formula & symmetry & theory & result \\
\hline
La2PtCu3 & Fmmm & r²SCAN & unscreened intraband plasma energy 4.37 eV; minimum unscreened plasma energy over polarizations 3.78 eV; energy of the lowest-lying plasmon 11.60 eV; plasmonic FOM (−Re ε/Im ε) at 633 nm 0.46; solar absorptivity of the opaque material 39 %; VLT (10 nm film) 39 % \\
intermetallic Sc$_{5}$Ni$_{4}$Zn & P4/mmm, no. 123 & r²SCAN & closest Sc–Ni contact distance 2.70 Å; closest Sc–Zn contact distance 2.88 Å \\
calcium copper oxide (Ca$_{7}$Cu$_{17}$O$_{24}$) & Pmm2, no. 25 & r2SCAN+U & computed band-gap energy 1.52 eV \\
YPd6Au6 & Immm & r²SCAN & average Bader charge of Y 1.99 e; average Bader charge of Pd -0.06 e; average Bader charge of Au -0.28 e \\